DFT results

TaAuZn2 (Cmmm) by AM05 -> DOS within ~0.4 eV of E_F 0.375 states/eV per atom
ilmenite CdSnO3 (R-3) by RS-DDH -> calculated maximum gap around the Fermi energy 3.338 eV, calculated gap between the highest occupied and lowest unoccupied levels 3.338 eV; vs measured: band gap 3.07 eV (ilmenite)
Engel's salt (KMgH9C2O10), V_H (q = 0) center (site 1 of 5), 46-atom simulation cell by optB88-vdW -> calculated maximum gap around the Fermi energy 4.595 eV, calculated gap between the highest occupied and lowest unoccupied levels 0.721 eV
MgIn2As2(11-20) slab (P6_3/mmc), t_film = 8.1 Å by HSE06 -> calculated minimum vertical band gap 0.460 eV
NaTl2AlF6 (Fm-3m), Zn_Tl center, 1 out of 8 by DD-RSH-CAM (remark: doubtful) -> calculated maximum gap around the Fermi energy 3.604 eV
Mo6CuPt (Pm-3) by r2SCAN -> calculated electronic band gap 0.00 eV
Ni4Au3(100) slab (I4/mmm), t_film = 5.5 Å by PET-OMat-S (machine-learned potential) -> surface formation energy 1.25 J/m²
BaPd2P4 (I4/mmm) by WC -> DOS within ~0.4 eV of E_F 0.266 states/eV per atom